Calculated properties

Task: estimate the r2SCAN result for an O atom (bonded to 2 In and 1 Ga; 2.53 Å from the defect) at interstitial H (charge +1; as a hydroxyl; nearest metals Ga at 2.4 Å, Ga at 2.5 Å, In at 2.7 Å, Ga at 2.9 Å and Ga at 3.0 Å) in amorphous 2:3:1 indium-gallium-zinc oxide (remark: such values missed their lab check; a learned potential made the glass).
Answer: ¹⁷O quadrupole coupling constant (C_Q) 4.36 MHz and quadrupole asymmetry parameter η 0.17

Q: What does optB88-vdW on rev-vdW-DF2 geometries give for an ordered monolayer of C6H6O (R-OH → RO* + H*, R = phenyl, H* on a surface anion) on clean rutile TiO₂ (110) surface (remark: this kind of calculation missed its lab check; sensitive to the slab's thickness; at one density or more, not every molecule is bonded to the surface; at one density or more, protons moved, so the layer isn't quite the equation's product)?
A: The packing density with the lowest energy per molecule among 2.61, 3.49 and 5.23 is 2.61 molecules/nm².

Q: What does LC-ωPBE-D3(BJ)/SMD//B3LYP-D4 give for Si–C bond cleavage by aqueous HF₂⁻ in the low-k organosilicate cluster model Si(CH₃)(OH)₂-CH₃ (explicit solvation by 3 further H2O, 1 mol dm⁻³ etchant, by an associative mechanism) (remark: this method missed its lab check; the change with temperature is unreliable)?
A: The per-bond log10 TST rate (rate in s⁻¹) for 1 M etchant at T = 80 °C is -13.3.

Task: estimate the r²SCAN ΔSCF on r²SCAN+rVV10 geometries result for a surface Hf atom (bonded to 6 O, and to F of the adsorbate; 1.1 Å below the adsorbate-free surface's top heavy atom) beside intact adsorbed XeF2 on hydroxylated monoclinic HfO₂(001) surface (7.6 bridging OH/nm²) (adsorbed at a surface density of 0.95 × 10¹⁴ per cm²) (remark: its lab check passed, but had no case like this; at best metastable, as a reacted form is lower; less sure for a transition metal in a compound).
Answer: ΔE_B(Hf 4f7/2) relative to the substrate line 0.05 eV, initial-state Hf 4f7/2 chemical shift referenced to the substrate signal -0.15 eV and relaxation contribution to the Hf 4f7/2 chemical shift with respect to the substrate peak 0.20 eV

Q: What does r²SCAN molecular dynamics give for the nitrogen recoil atom in Si₃N₄ (182-atom β-Si₃N₄ supercell at 0 K, primary knock-on atom on a threefold axis with 3 Si nearest neighbours, launched roughly 3° off [101̄0], 6° from head-on with one of them, on a line missing the Si atom 1.7 Å ahead by 0.2 Å)?
A: The maximum kinetic energy of any atom other than the PKA at a recoil energy of 35.7 eV is 22.5 eV, the maximum kinetic energy of any atom other than the PKA at a recoil energy of 42.8 eV is 27.6 eV, the maximum kinetic energy of any atom other than the PKA at a recoil energy of 46.9 eV is 30.6 eV and the maximum kinetic energy of any atom other than the PKA at a recoil energy of 51.4 eV is 34.0 eV.

Task: estimate the r2SCAN result for H at an interstitial site near the interface between HfO₂/SiO₂ and strained Si₀.₇₅Ge₀.₂₅(001) (in-plane lattice parameter of Si) (3.7 Å into the Si0.75Ge0.25 from interface 1, the upper (001) face of Si0.75Ge0.25 against SiO2, bonded to 2 Si at charge +1, bonded to 1 Si at charge -1) (remark: one site in one model; shallow levels aren't counted).
Answer: equilibrium charge state with E_F = E_VBM of Si₀.₇₅Ge₀.₂₅ 1 e and stable charge state at the CBM of Si₀.₇₅Ge₀.₂₅ -1 e

Q: What does r²SCAN on HSE06 geometries give for substitutional Pd on the Si site (Pd_Si) in 4H-SiC in P6₃mc (4H polytype, charge +1, spin 1/2, on the hexagonal site of Si, about C3v symmetry, nucleus: C with 3 Si at 1.88 to 1.90 Å and 1 Pd at 2.02 Å, 3.38 Å from the atom with the most spin, mean of 3 alike)?
A: The net spin within the atom's Voronoi cell is 0.050 electrons.

Task: estimate the harmonic transition-state theory on rev-vdW-DF2 result for the reaction CH3OH* → CH3O* + H* on Mo(321) precovered with 1.2 C6H6 per nm² (1.67 nm² cell) (remark: this method missed its lab check on clean surfaces' barriers; any barrier to entering the layer is left out).
Answer: log10(reaction probability per collision from the gas) at 300 °C, site blocking by the layer ignored 0.0

Task: estimate the HSE06 result for diffusion of interstitial Al in sphalerite (ZnS) (path: the lowest for long-range travel, charge +1) (remark: a rival form or path lies close; not checked against measurements).
Answer: volume of migration, defined as +∂E_m/∂p 6.5 Å^3, rate of change of the diffusion barrier with equibiaxial tensile strain in the (001) plane, lowest value over orientations -28 meV/%, rate of change of the diffusion barrier with equibiaxial tensile strain in the (001) plane, highest value over orientations -19 meV/%, lower limit over orientations of the slope of hopping barrier versus tensile strain, uniaxial loading along [110] -61 meV/% and highest change in migration barrier per unit tensile strain over all orientations, uniaxial stress along [110] 42 meV/%

Q: What does r²SCAN with half a core hole give for an O atom (neighbours Ga at 1.83 Å (which has 4 O), Ga at 1.84 Å (5 O), Zn at 2.03 Å (5 O)) in amorphous Ga-Zn oxide (Ga:Zn = 5:1) (defect-free, quenched sample 4, rearranged to a lower form, 1 eV broadening, energy scale calibrated to ZnO's measured peak) (remark: not checked against measurements; a learned potential made the glass)?
A: The O K-edge XAS peak cross-section (1st of 3 peaks) is 1.03 Mb, the O K-edge XAS intensity at the top of peak 2 of 3 (as a cross section) is 1.10 Mb and the σ_peak (O K-edge XAS, peak 3 of 3) is 1.16 Mb.

Q: What does harmonic transition-state theory on RPBE//rev-vdW-DF2 give for the reaction SiH3Cl* → SiH3* + Cl* on Si-terminated tetragonal MoSi2(112) precovered with 2.4 (CH3)3CN per nm² (1.65 nm² cell) (remark: the barrier may be too low, as DFT didn't follow the whole path; the reactant is unbound in this method, so this means little)?
A: The log10 k_fwd (s⁻¹) at 200 °C is -4.2, the log10 k_fwd (s⁻¹) at 300 °C is -1.2 and the log10 k_fwd (s⁻¹) at 400 °C is 0.9.

Task: estimate the transition-state theory on r²SCAN+rVV10 with PBEsol's prefactor result for Co/Rh(111) (single adatom, 3% biaxial compression) (remark: not checked against measurements; the slab's magnetism may be an artefact).
Answer: hop frequency per pathway in the easiest direction at 25 °C 3.1e+10 s⁻¹ and hop frequency per pathway in the easiest direction at 100 °C 7.5e+10 s⁻¹

Q: What does r2SCAN give for substitutional Cd on the Ta site (Cd_Ta) in Ta₂N in P3̄1m (chemical-potential range limited by precipitation of the pure elements or by vacancies forming spontaneously, without other compounds as competing phases) (remark: not checked against measurements)?
A: The dissolution energy of Cd from bulk Cd (Ta-rich) is 3.30 eV and the dissolution energy of Cd from bulk Cd (N-rich) is 1.76 eV.

Q: What does r²SCAN+rVV10 give for the reaction Si-O + CH3OH → Si-OCH3 + H-O of one molecule with one Si-O bond in amorphous SiO2 with one OH group to six Si (modelled as Si36O75H6) (at one 1.63 Å bond picked for a low transition state, with the attacked Si bonded to 4 O, and the leaving O to 2 Si at an angle of 136° to the bond, with the molecule beside it, before it reacts) (remark: the glass is a bond-switching model; other bonds change too)?
A: The Bader charge on Si at the site of attack is 3.26 e, the AIM charge on the departing oxygen atom is -1.62 e, the partial charge (Bader) on the molecule's O is -1.21 e and the Bader charge on the transferred H atom is 0.64 e.

Task: estimate the HSE06 result for a polar-face SiO₂/4H-SiC structure with one Si atom near the interface replaced by C (1.7 Å into the amorphous SiO2 from interface 1, the Si face, (0001), of 4H-SiC against SiO2, at a site bonded to 4 O, Fermi level at the VBM of 4H-SiC, against graphite and Si) (remark: one site in one model; not checked against measurements).
Answer: formation energy of the 0 charge state 5.79 eV

Q: What does HSE06 (partly with r²SCAN force constants) + T-matrix and Boltzmann transport give for an interstitial Ni atom (Niᵢ) in β-Ga₂O₃ in C2/m (defect conc. 1E20/cm3, q = +2, 2 unpaired e⁻, directional avg., excl. free-carrier scattering) (remark: the same calculation in r2SCAN missed its lab check on dopants that give free carriers; the defect's scattering is probably a little low; leaves out scattering by the defect's spin or reorientation)?
A: The κ_L (300 K, boundary MFP 20 nm) is 4.48 W/m-K, the κ_L (300 K, boundary MFP 100 nm) is 6.72 W/m-K and the κ_L (300 K, boundary MFP 1000 nm) is 10.0 W/m-K.